First-principles data

Hf$_6$C$_3$ON$_2$ (C2/m); r²SCAN; mean Bader basin volume (Hf): 11.3 Å³; mean Bader basin volume (C): 13.5 Å³; mean Bader basin volume (O): 11.7 Å³; mean Bader basin volume (N): 12.7 Å³
Ta3W2Mo3 (Immm); r²SCAN; energy of formation: -0.18 eV per atom
praseodymium scandium borate (PrSc$_3$(BO$_3$)$_4$) (C2/c); r²SCAN; hole mass (along b): 1.9 m_e; hole mass (at 7° from a): 3.6 m_e; hole mass (at 7° from the normal to the ab plane): 10 m_e
CaMg$_{30}$CrO$_{32}$ (P4/mmm); r²SCAN+U; nearest neighbours (Mg–O): 1.99 Å; nearest neighbours (Cr–O): 2.09 Å; nearest neighbours (Ca–O): 2.22 Å